{"compound": "SrZnFe(PO4)2", "space_group": "P-1", "method": "r²SCAN+U", "heat of formation [eV atom⁻¹]": -2.55}
{"compound": "intermetallic YCu2ZnGa", "space_group": "Imm2", "method": "DFT-r2SCAN", "heat of formation [eV atom⁻¹]": -0.34}
{"compound": "Na2AgUSe4", "space_group": "P2/m", "method": "r²SCAN+rVV10", "heat of formation [eV atom⁻¹]": -1.13}
{"compound": "intermetallic TiMnGa2", "space_group": "P4/mmm", "method": "DFT-r2SCAN", "heat of formation [eV atom⁻¹]": -0.40}
{"compound": "intermetallic CaCu2GaAl", "space_group": "Imm2", "method": "DFT-r2SCAN", "heat of formation [eV atom⁻¹]": -0.28}
{"compound": "silver palladium fluoride (Ag2PdF8)", "space_group": "P21/c", "method": "DFT-r2SCAN", "heat of formation [eV atom⁻¹]": -1.36}
{"compound": "strontium copper fluoride (SrCuF4)", "space_group": "Cmc21", "method": "DFT-r2SCAN", "heat of formation [eV atom⁻¹]": -3.01}
{"compound": "vanadium fluoride (VF4)", "space_group": "C2/m", "observed": "VF4 (P21/c): formation enthalpy -1404 kJ/mol (298 K)", "method": "r²SCAN+U+rVV10", "heat of formation [eV atom⁻¹]": -2.93}